Computed values

Q: What does r²SCAN+rVV10 give for the reaction Zr* + 4 F* + 3 HBr(g) → Zr vacancy + ZrFBr3(g) + 3 HF(g) at a top Zr atom (originally bonded to 6 F; already out on the surface, 6.4 Å from its lattice site) on fluorinated (-111) facet of m-ZrO2 carrying 18.0 F per square nanometre (rebuilt surface geometry, in-plane cell area 1.33 nm²) (remark: this method missed its lab check on which materials etch; the surface has many rebuilt forms, and lower ones may exist; the surface is metastable, as it has a lower form)?
A: The overall reaction energy per atom removed is 3.06 eV.